Computed values

We ran r2SCAN on La<sub>2</sub>Ag<sub>3</sub> (Cmcm) and found that its magnetization M is 0.00 μB/atom.
When BaAgSe<sub>2</sub> (P4/mmm) is calculated with r2SCAN+rVV10, the light transmittance τ<sub>v</sub> of a 10 nm layer is 76 %.
We ran r2SCAN on Ba<sub>2</sub>PtAl<sub>2</sub> (R-3m) and found that its V/N is 33.3 Å^3/atom.
We ran r2SCAN on V2RhIr (Amm2) (remark: The state that began with all its spins parallel has lost its moments, and lies 1.6 meV per spin above this order in r2SCAN, which is far less than parallel spins do in the model. So its spins don't follow the model, and none of these values can be relied on) and found that its Curie–Weiss θ is -212 K.